Computed values

| Crystal | System | Theory | Remark | Result |
|---|---|---|---|---|
| amorphous Si3N4 with 4.3 NH2 and 4.3 NH per nm² | reaction N-H* + AlMe3 → N-AlMe2* + CH4 (AlMe3 = trimethylaluminium), 1.16 nm² cell, gas at 10 Pa | transition-state theory on r²SCAN+rVV10 | not checked against measurements; its edge-sharing tetrahedra may be unusually reactive; one patch of a glass that a learned potential made; the slab has a lower form | Arrhenius-form activation energy for release of the gaseous product from the surface at 250 °C 0.08 eV; log10 A (s⁻¹) for desorption of the gaseous product at 250 °C 13.5; log10 of the desorption rate constant of the gaseous product in s⁻¹ at 250 °C 12.7 |
| amorphous SiO2 with 4.1 OH per nm² | reaction O-H* + InMe3 → O-InMe2* + CH4 (InMe3 = trimethylindium), 1.45 nm² cell, gas at 10 Pa | transition-state theory on optB88-vdW//r²SCAN+rVV10 | not checked against measurements; one patch of a glass that a learned potential made; the slab has a lower form | Arrhenius-form activation energy for release of the gaseous product from the surface at 250 °C 0.10 eV; log10 of the desorption rate constant of the gaseous product in s⁻¹ at 250 °C 12.2 |
| non-crystalline HfO2 with 6.7 surface OH groups per square nanometer | reaction O-H* + HfCp2Cl2 → O-Hf(C5H5)2Cl* + HCl (HfCp2Cl2 = dichlorobis(cyclopentadienyl)hafnium), 1.19 nm² surface unit cell, gas-phase pressure of 10 Pa | transition-state theory on optB88-vdW//r²SCAN+rVV10 | not checked against measurements; one patch of a glass that a learned potential made | Arrhenius-form activation energy for release of the gaseous product from the surface at 250 °C 0.46 eV; log10 of the desorption rate constant of the gaseous product in s⁻¹ at 250 °C 10.7 |
| non-crystalline Al2O3 with 7.2 surface OH groups per square nanometer | reaction Ru(tmm)(CO)3 → Ru(tmm)(CO)2* + CO (Ru(tmm)(CO)3 = tricarbonyl(trimethylenemethane)ruthenium), 1.11 nm² surface unit cell, gas-phase pressure of 10 Pa | transition-state theory on ωB97M-V//r²SCAN+rVV10 | not checked against measurements; one patch of a glass that a learned potential made; the slab has a lower form | Arrhenius-form activation energy for release of the gaseous product from the surface at 250 °C 0.21 eV; log10 of the desorption rate constant of the gaseous product in s⁻¹ at 250 °C 12.5 |
| TiN(111), with a full layer of O in the places of the next N, and H on one O in three | reaction Ru(tmm)(CO)3 → Ru(tmm)(CO)2* + CO (Ru(tmm)(CO)3 = tricarbonyl(trimethylenemethane)ruthenium), 0.93 nm² cell, gas at 10 Pa | transition-state theory on rev-vdW-DF2//r²SCAN+rVV10 | not checked against measurements; with estimated vibrations | Arrhenius-form activation energy for release of the gaseous product from the surface at 250 °C 0.19 eV; log10 of the desorption rate constant of the gaseous product in s⁻¹ at 250 °C 11.9 |